First-principles data

crystal; symmetry; functional; result
GaAlSb2; I-42d; HSE06; calculated E_g^dir 1.58 eV
Ga₄O₈Sn; C2/m; HSE06; "calculated E_g^dir 4.10 eV; calculated density 5.81 g/cm3; energy above the convex hull of competing phases 2 meV per atom"
BaBi₂O₄; P1̄; r2SCAN+rVV10; calculated E_g^dir 2.81 eV
lithium chromium oxide; Pnma; HSE06; calculated E_g^dir 4.78 eV
Ca₁₀Li₂S₁₈Si₄Sr₅; R3̄m; HSE06; "calculated E_g^dir 1.46 eV; bandgap calculated with spin–orbit coupling (SOC) 1.44 eV"
pyrite-type PtP2; Pa-3; HSE06; calculated E_g^dir 2.12 eV
B₃H₁₂NP₂; Amm2; HSE06; calculated E_g^dir 6.15 eV
Cl₁₀Cs₄Mg₃; Cmce; HSE06; "calculated E_g^dir 6.46 eV; bandgap calculated with spin–orbit coupling (SOC) 6.42 eV"